HSE06 (relaxed in HSE06) run on V_O in amorphous In-Ga-Zn-O (In:Ga:Zn = 2:1:1 at. ratio), Fermi level at the conduction band minimum, against ½O2 (remark: a learned potential made the glass; not checked against measurements) finished: standard deviation over samples of the lowest formation energy plus long-range migration barrier, charge +2 = 0.26 eV
r²SCAN+rVV10//rev-vdW-DF2 run on step Al(CH3CH(CH2)CH3)* → Al* + CH3CH(CH2)CH3* on the (110) face of NiAl, Al/Ni-terminated (remark: this method puts whole depositions too far uphill) finished: reaction energy with each species adsorbed separately = 1.39 eV
DFT (r2SCAN) run on amorphous multicomponent oxide with In, Ga and Zn cations in a mole ratio of 3:2:1, O atom (bonded to 3 In and 1 Ga; 2.70 Å from the defect) at interstitial H (charge -1; as a hydroxyl; nearest metals Ga at 2.4 Å, Zn at 2.6 Å, In at 2.7 Å, Ga at 2.8 Å and In at 2.9 Å) (remark: not checked against measurements; a learned potential made the glass; it may ionize in a larger cell; metals trap two of the electrons, and in HSE06 such forms are almost never as stable as charge +1; without the cell's charged background, about 0.2 eV higher per unit of positive charge; with the core hole its sign may differ) finished: initial-state contribution to the O 1s binding energy shift from the average over O atoms in the defect-free film = 0.12 eV, ΔEB(O 1s, initial state) with respect to the same site in the defect-free cell = 0.27 eV
hybrid DFT (HSE06) run on monoclinic zirconium(IV) oxide, F replacing O (F_{O}), charge 0, spin 1/2, on the O site with 3 Zr at a mean 2.09 Å, about C1 symmetry, nucleus: Zr with 7 O at 2.07 to 2.29 Å, 3.32 Å from the atom with the most spin finished: net unpaired spin inside the atomic Voronoi polyhedron = 0.064 electrons, integrated s spin density inside the atomic PAW sphere = 0.005 electrons, atomic d spin population ρd (PAW sphere) = 0.044 electrons
r²SCAN+rVV10 run on amorphous hydrogenated silicon carbonitride (a-SiCN:H) containing 39 at.% hydrogen (Si36N22C28H54 model), reaction Si-CH3 + H2O → Si-OH + CH4 of one molecule with one Si-CH3 bond, at one 1.87 Å bond picked as typical, with the attacked Si bonded to 2 N and 2 C, and the leaving C to 3 H and 1 Si at angles of 110°, 111° and 113° to the bond (remark: the glass is a bond-switching model) finished: zero-point correction ΔE_ZPE for the intact molecule adjacent to the bond before reaction (vs. isolated molecule and pristine glass) = 0.09 eV, ZPE(TS) − ZPE(free gas) − ZPE(empty glass) = -0.03 eV, change in zero-point energy on reaction, from the free gas and the empty glass to the reacted glass and the free by-product = 0.04 eV
r²SCAN+rVV10//rev-vdW-DF2 run on the reaction NO* → N* + O* on Al/Sc-terminated Al3Sc(111) (remark: the same calculation in rev-vdW-DF2 missed its lab check) finished: activation barrier relative to the adsorbed reactant = 0.27 eV
ωB97M-V//ωB97X-D3(BJ) run on process e⁻ + C2F5CH2OH → CF3CF2CH2 + OH⁻ (dissociative attachment, gas phase), parent molecule: 2,2,3,3,3-pentafluoro-1-propanol (remark: not checked against measurements) finished: thermochemical threshold Eth(0 K) = 2.29 eV
harmonic transition-state theory on optB88-vdW//rev-vdW-DF2 run on the reaction NHNH* → 2 NH* on Ir(111) (remark: the same calculation in rev-vdW-DF2 missed its lab check on barriers) finished: log10(k1/s⁻¹), forward step, T = 200 °C = 2.2, log10(k1/s⁻¹), forward step, T = 300 °C = 4.1, log10(k1/s⁻¹), forward step, T = 400 °C = 5.4, common logarithm of the rate constant of the back reaction in s⁻¹ per site, at 300 °C and unit coverages = -8.9, log10 of the reactive sticking probability at 300 °C = 0.0